When the etch step (*O)2SiF2 + HCl(g) → (*O)SiClF2 + *OH (HCl breaking the Si-O back bond; once the site has reacted with 1 HF) on α-quartz SiO₂(10-10) surface with 7.6 vicinal Si-OH groups per nm² (1.31 nm² cell) is calculated with HSE06-D3(BJ)//r2SCAN+rVV10, the computed energy gap E_g of the thin slab with its surface states prior to the reaction is 7.31 eV, the pre-reaction highest occupied energy level of the slab with respect to vacuum is -9.23 eV, the E_LUMO (slab, before reaction, vs. vacuum) is -1.92 eV, the computed band gap of the thin slab at the transition state, including surface states is 6.74 eV and the computed E_g of the thin slab with adsorbed products, surface states included is 7.16 eV. When the etch step F(g) → F (on the site's own Si), with the surface's Si-Si parted (the first reaction of F• near the Si-Si dimer bond of (*Si)2(*SiF)SiF; biaxially strained by -2%) on Si(100)-(2×1), with one F on each dimer atom (1.14 nm² cell) is calculated with HSE06-D3(BJ)//r2SCAN+rVV10 (remark: its k-points omit Γ, so the gap may be too wide; the etchant has already bound at the start; the saddle may be that of another motion), the computed band gap of the thin slab at the transition state, including surface states is 0.84 eV.